Computed values

crystal & case & functional & remark & result \\
\hline
Hf(OiPr)4 adsorbed on amorphous SiO2 with 4.1 OH per nm² & molecular adsorbate, areal density 0.34 nm⁻² & HSE06-D3//r2SCAN+rVV10 & the same calculation in r2SCAN+rVV10 missed its lab check; one small patch, and a learned potential made the glass; counts from the monomer, though the vapour can be largely dimers; the surface is metastable, as it has a lower form; at best metastable, as a reacted form is lower in r2SCAN+rVV10 & adsorption energy (negative if bound) -1.63 eV \\
Zr(NMe2)4 adsorbed on bare Ru(0001) & molecular adsorbate, areal density 0.99 nm⁻² & rev-vdW-DF2 & the same calculation in r2SCAN+rVV10 missed its lab check & adsorption energy (negative if bound) -3.46 eV \\
cyclopentadiene (C5H6) on the mixed Al/Rh termination of RhAl(110) & - & rev-vdW-DF2 & this method missed its lab check & adsorption energy (negative if bound) -1.68 eV; formation energy (against CH4(g) and H2(g)) 4.32 eV \\
NH3 on an amorphous Al2O3 film surface with [OH] = 7.2 nm⁻² & molecular adsorbate, areal density 0.90 nm⁻² & HSE06-D3//r2SCAN+rVV10 & not checked against measurements; one small patch, and a learned potential made the glass; the surface is metastable, as it has a lower form & adsorption energy (negative if bound) -1.18 eV \\
SiMe3(NEt2) adsorbed on 4H-SiC(0001), with one OH on each top Si atom & molecular adsorbate, areal density 1.02 nm⁻² & ωB97M-V//r2SCAN+rVV10 & not checked against measurements; an idealized termination & adsorption energy (negative if bound) -0.68 eV \\
tricarbonyl(2,3-dimethylbutadiene)ruthenium adsorbed on hydroxylated anatase TiO2(001), with 4.7 terminal OH per nm² & coverage 0.78 per nm², intact & r2SCAN+rVV10 & not checked against measurements; the real surface's reconstruction is left out & adsorption energy (negative if bound) -0.79 eV \\
SiClF3 adsorbed on C49 TiSi2(021) with Si termination (a < c < b setting) & - & r2SCAN+rVV10//rev-vdW-DF2 & the same calculation in rev-vdW-DF2 missed its lab check & adsorption energy (negative if bound) -0.27 eV; formation energy (against HF(g), SiH4(g), HCl(g) and H2(g)) -5.24 eV \\
H2 on Al/Sc-terminated Al3Sc(111) & - & r2SCAN+rVV10//rev-vdW-DF2 & the same calculation in rev-vdW-DF2 missed its lab check & adsorption energy (negative if bound) -0.30 eV \\
MeOH adsorbed on bare monoclinic HfO2(001) & molecular adsorbate, areal density 0.95 nm⁻² & RPBE-D3//r2SCAN+rVV10 & the surface is metastable, as it has a lower form; at best metastable, as a reacted form is lower in r2SCAN+rVV10 & adsorption energy (negative if bound) -1.28 eV \\
Hf(NMe2)4 adsorbed on amorphous Si3N4 with 4.3 NH2 and 4.3 NH per nm² & molecular adsorbate, areal density 0.86 nm⁻² & rev-vdW-DF2//r2SCAN+rVV10 & not checked against measurements; one small patch, and a learned potential made the glass; the surface is metastable, as it has a lower form; a bond of the surface opens & adsorption energy (negative if bound) -1.43 eV \\
NF3 adsorbed on Si(111)-(1×1)-H with monolayer H termination of the top Si atoms & molecular adsorbate, areal density 0.87 nm⁻² & rev-vdW-DF2//r2SCAN+rVV10 & not checked against measurements; at best metastable, as a reacted form is lower in r2SCAN+rVV10 & adsorption energy (negative if bound) -0.12 eV \\
AlH(CH3)I/Al3Ti(110) (Al-terminated) & - & optB88-vdW//rev-vdW-DF2 & the same calculation in rev-vdW-DF2 missed its lab check & adsorption energy (negative if bound) -1.89 eV; formation energy (against Al(s), CH4(g), HI(g) and H2(g)) -1.99 eV \\